Compound	Symmetry	Case	Theory	Remark	Substitution energy E_sub [eV]
Sr2AlNbO6	Fm-3m	Na substituting for Nb, 1 in 4	LDA	doubtful: it includes the strain energy of another functional's geometry	13.42